Simulation summary

Within HISS, O_i point defect near the interface of a-Al2O3 on a-SiO2 (2.6 Å into the amorphous Al2O3 from interface 1, bonded to 1 Al + 1 Si at charge +1, bonded to 1 Al + 1 Si at charge -2) (remark: one site in one model; includes a wider rearrangement of the stack; the defect moves or rebonds away from this site; not converged with the cell's size; an unsure charge correction; its depth differs with its charge; the same calculation in HSE06 missed its lab check) is found to have a -1/-2 CTL referenced to the VBM of amorphous Al2O3 of 1.72 eV.